DFT results

Within HISS, the (11-20) surface plane of RuRhCoAl [P3m1] (film 4.1 angstroms in thickness) is found to have a work function of 4.45 eV.
Chlorine at the sulfur position (Cl_{S}) (next to 2 Hf and 1 Zr) in a sheet of HfZrTiS6 (5.56% Cl-doped) was studied in TM (remark: doubtful), where its work function equals 5.32 eV.
Within PBEsol, the (110) surface plane of Rh2AgSi [P4/mmm] (film 6.1 angstroms in thickness) is found to have a work function of 5.01 eV.
Within HSE06, the (10-11) surface plane of alpha-Ti [P63/mmc] (film 15.4 angstroms in thickness) is found to have a work function of 3.70 eV. As measured, Ti (P63/mmc) has a work function of 4.3 eV.
Within r2SCAN, the (100) surface plane of Zr4NiGe [I422] (film 9.7 angstroms in thickness) is found to have a work function of 2.96 eV.
Within r2SCAN, a (110) film of HfPdCu (about 7 Å thick) is found to have a work function of 4.33 eV.
Within r2SCAN+SOC, the (10-10) surface plane of Sc3PtZn3Si2 [P-62m] (film 11.3 angstroms in thickness) is found to have a work function of 3.34 eV.
The (100) surface plane of Sc3GeN [P4/mbm] (film 6.1 angstroms in thickness) was studied in r2SCAN+SOC, where its work function equals 2.77 eV.
The (110) surface of TaWN2 [Cmc21] (4.1 Å film) was studied in HISS, where its work function equals 3.24 eV.
Within HSE06, the (101) surface plane of Ca5Zn4Ga [P4/mmm] (film 10.6 angstroms in thickness) is found to have a work function of 3.05 eV.
A thin (10-11)-oriented layer of Pd7Ag2 (film thickness ~11 Å, {311}-oriented with respect to the parent cubic axes, Au in place of the outermost Ag) was studied in r2SCAN, where its work function equals 5.09 eV.
The (010) surface of CoCrAs2 [Pmn21] (10.7 Å film) was studied in HISS (remark: doubtful), where its work function equals 4.68 eV.
Within r2SCAN, the (010) surface plane of InBi [Pmmn] (film 11.3 angstroms in thickness) is found to have a work function of 4.07 eV.
The (100) surface plane of tetragonal MoGe2 (film 6.6 angstroms in thickness) was studied in PBEsol, where its work function equals 4.67 eV.
The (110) surface of Heusler ZrNi2Ga [Fm-3m] (10.7 Å film) was studied in BEEF-vdW, where its work function equals 4.10 eV.
Within r2SCAN, the (010) surface plane of YSc2PtGa3Ge2 [Amm2] (film 5.9 angstroms in thickness) (remark: doubtful) is found to have a work function of 3.64 eV.
The (110) surface of YAg8 [I4/mmm] (18.6 Å film) was studied in r2SCAN, where its work function equals 4.15 eV.
The (001) surface plane of ScZrGe [P4/nmm] (film 7.5 angstroms in thickness) was studied in r2SCAN, where its work function equals 3.01 eV.
Within r2SCAN, the (110) surface plane of Fe5AlSi4 [P4/mmm] (film 7.8 angstroms in thickness) is found to have a work function of 4.89 eV.
Within r2SCAN, the (010) surface plane of Pd2Ni [Immm] (film 9.2 angstroms in thickness) is found to have a work function of 4.81 eV.
Within HISS, the (100) surface of YZnNiGe2 [I-4m2] (8.0 Å film) is found to have a work function of 4.16 eV.
Within HISS, the (110) surface plane of Y2PdGa [P4/mmm] (film 9.9 angstroms in thickness) is found to have a work function of 3.43 eV.
Within r2SCAN+D3(BJ)+SOC, the (11-20) surface of BaRhPd2Ga4 [R-3m] (10.6 Å film) is found to have a work function of 3.77 eV.
Within r2SCAN+SOC, the (110) surface plane of Ca5ZnIn4 [P4/mmm] (film 8.0 angstroms in thickness) (remark: doubtful: the cells may differ in a second way, such as a distortion that only some of them made, so their differences needn't come from the stated change) is found to have a work function of 3.46 eV.
Within r2SCAN, the (100) surface plane of UCoP2 [P4/nmm] (film 5.5 angstroms in thickness) (remark: doubtful: the cell isn't fully relaxed) is found to have a work function of 3.85 eV.
Within HISS, the (100) surface plane of NbNiSi2 [P4/nmm] (film 7.1 angstroms in thickness) (remark: doubtful) is found to have a work function of 4.49 eV.
The (101) surface plane of V5Ir4Pt [P4/mmm] (film 10.7 angstroms in thickness) was studied in vdW-DF3-opt1, where its work function equals 4.58 eV.
The (11-20) surface plane of ZrNb2WN4 [P3m1] (film 5.9 angstroms in thickness) was studied in r2SCAN, where its work function equals 3.78 eV.
The (010) surface plane of ordered Ta0.5Nb0.5W3 [Imm2] (film 4.5 angstroms in thickness) was studied in r2SCAN+SOC, where its work function equals 4.67 eV.
Within N12, a 2D sheet of ordered Hf0.5Zr0.25Ti0.25Te2 [C2/m] (2 monolayers) is found to have a work function of 4.59 eV.
Within r2SCAN, the (101) surface plane of Ir3Si [I4/mcm] (film 10.9 angstroms in thickness) is found to have a work function of 5.07 eV.
The (101) surface of MgZrAg [P4/nmm] (12.6 Å film) was studied in rMS-RPBEl, where its work function equals 3.27 eV.